Computed values

crystal; symmetry; case; functional; remark; result
C; Fd-3m; Ge on C's site next to interstitial C, charge +1, C1 but nearly Cs symmetry, local vibrational mode: the 2nd highest of 3 found about its light atoms; DFT-r2SCAN; -; "harmonic isotopic shift Δν relative to ¹²C on ¹³C labeling of the defect's C atom -30.2 cm^-1; change in harmonic wavenumber when one carbon-12 atom 1.35 Å from the defect's carbon is replaced by carbon-13 -18.0 cm^-1"
monoclinic HfO2; P21/c; Ta on Hf's site next to Zr on Hf's site, charge 0, spin 1/2, about C1 symmetry, nucleus: O with 1 Ta at 2.15 Å, 1 Zr at 2.18 Å and 2 Hf at 2.21 to 2.27 Å, 2.15 Å from the atom with the most spin; PBEsol on HSE06 geometries; -; "isotropic part of the ¹⁷O hyperfine tensor 2.28 MHz; ¹⁷O dipolar hyperfine coupling T (A∥ = a_iso + 2T) -4.40 MHz; ¹⁷O quadrupole coupling constant -1.15 MHz; Voronoi spin population of the atom 0.048 electrons"
TaN(100) (cubic, clean, distorted); -; Cl atom (bonded to Ta of the surface) of adsorbed atomic Cl, adsorbate coverage of 0.65 per nm²; RPBE ΔSCF on r2SCAN+rVV10 geometries; "its lab check passed, but had no case like this; the thin slab distorts; the surface is metastable, as it has a lower form; the slab is probably too thin, so it may be 0.4 eV off"; Cl 2p3/2 binding energy (referenced to the Fermi level, calibrated to one measured line) 198.50 eV
ruthenium (0001) bearing a complete H adlayer in the fcc positions; -; "C atom (in a molecule with no bond to the surface; bonded to 3 H and Si; one of 3 alike) of intact adsorbed SiMe3(NMe2), adsorbate coverage of 0.99 per nm²"; RPBE ΔSCF on r2SCAN+rVV10 geometries; "not checked against measurements; the hole is probably overscreened in this small cell"; core-level C 1s binding-energy shift (relative to C bonded to 3 H and Si in gaseous SiMe3(NMe2), after adding the adsorbate-free surface's work function) -0.96 eV
amorphous In-Ga-Zn oxide (In:Ga:Zn = 3:1:1); -; "In atom (bonded to 6 O; to 5 O without the defect; 2.48 Å from the defect) at interstitial H (charge -1; as a hydroxyl; nearest metals Ga at 2.4 Å, In at 2.5 Å, In at 2.6 Å, Ga at 2.9 Å and In at 3.1 Å)"; HSE06 on r2SCAN geometries; "such values missed their lab check, which had only other elements; a learned potential made the glass; it may ionize in a larger cell; metals trap two of the electrons, and in HSE06 such forms are almost never as stable as charge +1; includes a lasting rearrangement of the glass"; C_Q (e²qQ/h) of ¹¹⁵In -106 MHz
direct conversion of solid CdBr2 into CdBr2 vapor; -; layered structure, space group R-3m, 1 formula unit per primitive cell; r2SCAN+rVV10//rev-vdW-DF2; "the same calculation in rev-vdW-DF2 missed its lab check on differences between like compounds; the volume may be wrong, to judge by measurements"; "static sublimation energy without vibrational contributions 180.2 kJ/mol; enthalpy of sublimation at 298 K 176.7 kJ/mol"
diamond-cubic germanium; No. 227; substitutional C neighboring substitutional S, total magnetic moment 1 μB for q = +1 and 0 μB for q = 0; DFT-HSE06; -; "trap level E_t − E_v (+/0) 0.25 eV; trap depth E_c − E_t (+/0) 0.54 eV"
monoclinic zirconium oxide; -; Cl substituting for O neighboring a F interstitial, net charge +1, electron spin 1/2, host O site with 3 bonds to Zr averaging 2.09 Å, symmetry close to C1; r2SCAN on HSE06 geometries; this charge is never the stable one; "combined contribution of all chlorine atoms to the net spin magnetisation 0.25 electrons; combined contribution of all fluorine atoms to the net spin magnetisation 0.01 electrons; combined contribution of all oxygen atoms to the net spin magnetisation 0.76 electrons; combined contribution of all zirconium atoms to the net spin magnetisation -0.02 electrons"
rutile GeO2 (P42/mnm) containing 1.5×10²¹ cm⁻³ substitutional Ta on Ge sites (4.17% site fraction); -; periodically repeated neutral dopants, lattice constants fixed at the undoped r2SCAN values, no SOC; TASK on r2SCAN geometries; not checked against measurements; "calculated majority-spin in-gap impurity band centroid above the valence band edge 3.42 eV; calculated lowest energy of the dopant-induced majority-spin band in the gap, referenced to the top of the valence band 3.40 eV; calculated energy above E_v of the top of the majority-spin impurity band in the band gap 3.44 eV; occupation of the spin-up (majority) impurity band in the bandgap 100 %; Ta character of the majority-spin in-gap impurity band 77 %; weight on the first coordination shell of Ta of the majority-spin impurity band (IB) within the bandgap 4 %"
alpha-stannous oxide; -; In substituting for Sn neighboring a missing O atom, charge -1, atom: O with 3 Sn at 2.17 to 2.19 Å and 1 In at 2.38 Å, 2.4 Å from the defect; r2SCAN ΔSCF; such values missed their lab check; "O 1s XPS chemical shift relative to the defect-free host -0.35 eV; O 1s BE shift due to initial-state effects, relative to the perfect lattice -0.36 eV; screening contribution to the O 1s binding-energy shift with respect to the pristine crystal 0.01 eV"
interstitial Zr in amorphous ZrB2; -; initially placed in the largest voids and relaxed, averaged over sites; RPBE on r2SCAN geometries; "not checked against measurements; a learned potential made the glass; the glass settled further at some sites"; solution energy relative to bulk Zr 0.57 eV
the reaction CH3NH* → CH3N* + H* on Al-terminated D023-ZrAl3(110); -; -; harmonic transition-state theory on optB88-vdW//rev-vdW-DF2; the same calculation in rev-vdW-DF2 missed its lab check on barriers; "decadic logarithm of the forward rate coefficient in s⁻¹ at 200 °C 0.5; decadic logarithm of the forward rate coefficient in s⁻¹ at 300 °C 2.7; decadic logarithm of the forward rate coefficient in s⁻¹ at 400 °C 4.3; lg(k_rev/s⁻¹) at 300 °C, site-normalised, unit coverages 2.8"
aqueous Si(OH)3-CH2Si(OH)3 + H2O reaction (Si–C cleavage, cluster model of SiC or SiCO); -; associative reaction in pure water with 3 more waters included explicitly; ωB97M-V/SMD//B3LYP-D4; this method missed its lab check; "Gibbs free energy barrier at 25 °C (largest rise from the reactants or any preceding minimum) 171.9 kJ/mol; log10 of the reaction rate per bond in 1/s from the Eyring equation for pure water at 25 °C -17.3"
amorphous In-Zn-O with In:Zn = 1:5; -; "Zn atom (with a share of the trapped electrons; neighbours O at 1.93, 2.00 and 2.05 Å; nearest metal Zn at 2.43 Å; 4.16 Å from the defect) at interstitial H (charge -1; as a hydroxyl; nearest metals Zn at 2.4 Å, Zn at 2.4 Å, Zn at 2.5 Å, Zn at 2.6 Å and Zn at 2.6 Å)"; HSE06 on r2SCAN geometries; "such values missed their lab check; a learned potential made the glass; it may ionize in a larger cell; metals trap two of the electrons, and in HSE06 such forms are almost never as stable as charge +1; includes a lasting rearrangement of the glass"; "⁶⁷Zn quadrupole coupling C_Q (eQV_zz/h) -18.1 MHz; η (EFG) 0.66"
CuAu-type InGaAs2; -; As-vacancy-assisted migration of As-site Se, an ordered alloy, path: the lowest for long-range travel within one plane, charge +2; DFT-r2SCAN; "the pair may not be bound; a rival form or path lies close; not checked against measurements"; "lowest principal component of the activation elastic dipole tensor, transition state minus the orientation average of the ground state (positive if the crystal expands) -2.0 eV; ΔP_2 (ΔP_1 ≤ ΔP_2 ≤ ΔP_3), principal values of the saddle-point elastic dipole minus the orientation-averaged ground-state dipole, positive = expansive -0.5 eV; ΔP_max, largest principal elastic dipole of the transition state after subtracting the orientation-averaged ground-state dipole (positive for dilatation of the crystal) 13.9 eV"
bare InP(110) surface; -; "F atom (in F3S, which has no bond to the surface; bonded to S; F-S 1.53 Å) of reacted SF6 (split into F3S (with no bond to the surface), 2 × F (on In) and F (on P)), adsorbate coverage of 0.68 per nm²"; r2SCAN on r2SCAN+rVV10 geometries; other products may be lower; Q_Bader of F (ground state) -0.66 e